DFT results

[RPBE//rev-vdW-DF2] reaction O2* → 2 O* on Rh(111) precovered with 1.3 hfac per nm², 1.57 nm² cell, hfac: hexafluoroacetylacetonate (remark: the clean surface's cell may differ in width): energy of the transition state less that on the clean surface, both relative to the gas = 0.05 eV
[rev-vdW-DF2] (CH3)3CNH2* → CH3C(CH2)(CH3)NH2* + H* step on the (0001) facet of Ru precovered with 1.3 DMPD per nm², 1.59 nm² cell, dmpd: 2,4-dimethylpentadienyl (remark: this method missed its lab check on clean surfaces' barriers; the clean surface's cell may differ in width): energy of the transition state less that on the clean surface, both relative to the gas = 0.29 eV
[optB88-vdW//rev-vdW-DF2] the reaction SiH3Cl* → SiH3* + Cl* on Si-terminated tetragonal WSi2(112) precovered with 9.6 CO per nm², 1.24 nm² cell (remark: the same calculation in rev-vdW-DF2 missed its lab check on clean surfaces' barriers; the layer has a lower arrangement that the search missed; the surface itself rearranges; counts from the reactant's rearranged layer; the top may be too high, as its layer is in a higher form than the reactant's; the search may have missed a lower arrangement of the layer; may include a further rebuilding of the surface; the layer is metastable; it binds differently on the clean surface): energy of the transition state less that on the clean surface, both relative to the gas = 1.09 eV
[optB88-vdW//rev-vdW-DF2] the reaction Ti(C6H6)2* → Ti(C6H6)* + C6H6* on Si-terminated C54-TiSi2(111) precovered with 8.8 Cl per nm², 1.82 nm² cell (remark: the same calculation in rev-vdW-DF2 missed its lab check on clean surfaces' barriers; the layer has a lower arrangement that the search missed; the barrier may be far too high, as the path may not begin at the reactant's lowest pose; the surface itself rearranges; the layer rearranges into a higher form than its reference, and a lower one may exist; may include a further rebuilding of the surface; DFT didn't follow the whole path; it binds differently on the clean surface; the clean surface's value is doubtful): energy of the transition state less that on the clean surface, both relative to the gas = -1.05 eV
[optB88-vdW//rev-vdW-DF2] reaction NiCp(NO)* → Ni(cyclo[CCHCHCHCH])(NO)* + H* on Ni/Si-terminated NiSi(111) precovered with 7.8 Ni per nm², surface cell area 1.16 nm² (remark: the same calculation in rev-vdW-DF2 missed its lab check on clean surfaces' barriers; it binds differently on the clean surface): energy of the transition state less that on the clean surface, both relative to the gas = -1.28 eV
[optB88-vdW//rev-vdW-DF2] reaction NiCp(NO)* → Ni(NO)* + (Cp)* on Ni-terminated δ-Ni2Si(100) (axes b < a < c) precovered with 13.4 Si per nm², surface cell area 1.05 nm² (remark: the same calculation in rev-vdW-DF2 missed its lab check on clean surfaces' barriers; the barrier may be too high, as the path starts above the reactants' lowest state; the surface itself rearranges; the clean surface was searched harder than the layer; DFT didn't follow the whole path; it binds differently on the clean surface): energy of the transition state less that on the clean surface, both relative to the gas = 0.47 eV
[RPBE//rev-vdW-DF2] bond-breaking step CH3CH(CH3)OH* → CH3CH(CH2)OH* + hydrogen adatom on molybdenum (110) with a preadsorbed CO density of 10.7 nm⁻², surface cell area 1.12 nm² (remark: it binds differently on the clean surface): energy of the transition state less that on the clean surface, both relative to the gas = 2.26 eV
[optB88-vdW//rev-vdW-DF2] adsorbed Si3H8 reacting with adsorbed I to give adsorbed SiH3SiH2SiH2 plus adsorbed HI on the Si-terminated (10-12) surface of NbSi2 precovered with 5.2 I per nm², surface cell area 1.53 nm² (remark: the same calculation in rev-vdW-DF2 missed its lab check on clean surfaces' barriers; the barrier may be too high, as the path starts above the reactants' lowest state; the surface itself rearranges; it binds differently on the clean surface; the clean surface's value is doubtful): energy of the transition state less that on the clean surface, both relative to the gas = 1.38 eV
[rev-vdW-DF2] adsorbed HCOOH splitting into adsorbed HCO and OH on Ir(111) predosed with 1.9 (EtCp) per nm², surface cell area 1.61 nm² (remark: this method missed its lab check on clean surfaces' barriers; it binds differently on the clean surface; the clean surface's cell may differ in width): energy of the transition state less that on the clean surface, both relative to the gas = 0.05 eV
[optB88-vdW//rev-vdW-DF2] surface reaction AlH(CH3)2* → Al(CH3)2* + H* on NiAl (110), Al/Ni-terminated, carrying 3.7 Cp per nm² beforehand, surface cell area 1.64 nm² (remark: the same calculation in rev-vdW-DF2 missed its lab check on clean surfaces' barriers; the layer rearranges into a higher form than its reference, and a lower one may exist; the clean surface's cell may differ in width): energy of the transition state less that on the clean surface, both relative to the gas = 0.62 eV
[optB88-vdW//rev-vdW-DF2] reaction MoH2Cp2* → MoH2(Cp)* + (Cp)* on Si-terminated tetragonal MoSi2(112) precovered with 19.4 Mo per nm², surface cell area 1.65 nm² (remark: the same calculation in rev-vdW-DF2 missed its lab check on clean surfaces' barriers; the surface itself rearranges; the clean surface's value is doubtful; DFT didn't follow the whole path): energy of the transition state less that on the clean surface, both relative to the gas = -3.60 eV
[optB88-vdW//rev-vdW-DF2] reaction Co(tmeda)Cl2* → Co(tmeda)Cl* + Cl* on Co/Si-terminated CoSi(100) precovered with 14.1 Si per nm², 1.56 nm² cell, tmeda: tetramethylethylenediamine (remark: the same calculation in rev-vdW-DF2 missed its lab check on clean surfaces' barriers; the surface itself rearranges; the clean surface was searched harder than the layer; it binds differently on the clean surface): energy of the transition state less that on the clean surface, both relative to the gas = 1.29 eV
[rev-vdW-DF2] SiHCl3* dissociation into SiCl3* and H* on Si-terminated NiSi2(111) with 8.7 preadsorbed Cl atoms per nm², surface cell area 1.15 nm² (remark: this method missed its lab check on clean surfaces' barriers; the barrier may be too high, as the path starts above the reactants' lowest state; the surface itself rearranges; the layer rearranges into a higher form than its reference, and a lower one may exist; it binds differently on the clean surface): energy of the transition state less that on the clean surface, both relative to the gas = 2.18 eV
[optB88-vdW//rev-vdW-DF2] SiH2Cl2* dissociation into SiH2Cl* and Cl* on Si-terminated Mo3Si(110) with 14.8 preadsorbed F atoms per nm², surface cell area 1.35 nm² (remark: the same calculation in rev-vdW-DF2 missed its lab check on clean surfaces' barriers; the layer has a lower arrangement that the search missed; the surface itself rearranges; counts from the reactant's rearranged layer; the top may be too high, as its layer is in a higher form than the reactant's; may include a further rebuilding of the surface; it binds differently on the clean surface): energy of the transition state less that on the clean surface, both relative to the gas = 3.12 eV
[optB88-vdW//rev-vdW-DF2] Langmuir–Hinshelwood step TaI5* + Si* → TaI4* + SiI* on Si-precovered (11.8 Si per nm²), Si-terminated TaSi2(10-12), surface cell area 1.53 nm² (remark: the same calculation in rev-vdW-DF2 missed its lab check on clean surfaces' barriers; the barrier may be too high, as the path starts above the reactants' lowest state; the surface itself rearranges; the clean surface was searched harder than the layer): energy of the transition state less that on the clean surface, both relative to the gas = 0.57 eV
[r²SCAN+rVV10//rev-vdW-DF2] reaction Pt(CH2CHCH2)2* → Pt(CH2CHCH2)* + CH2CHCH2* on Si-terminated PtSi(011) (axes b < a < c) precovered with 3.8 N(CH3)2 per nm², surface cell area 1.58 nm² (remark: the same calculation in rev-vdW-DF2 missed its lab check on clean surfaces' barriers; it binds differently on the clean surface): energy of the transition state less that on the clean surface, both relative to the gas = 1.77 eV